An H atom (neighbours Zn at 1.68 Å (which has 4 O), In at 2.05 Å (5 O); nearest O at 2.50 and 2.56 Å) at interstitial H (charge -1; as H on metal; nearest metals Zn at 1.7 Å, In at 2.1 Å, Zn at 2.3 Å, Ga at 2.6 Å and In at 3.2 Å) in amorphous 1:1:2 indium-gallium-zinc oxide was studied in HSE06 on r2SCAN geometries (remark: such values missed their lab check, which had only other elements; a learned potential made the glass; usually not the lowest form at this charge), where its quadrupole coupling C_Q of ²H equals 0.056 MHz and its field-gradient asymmetry η equals 0.09.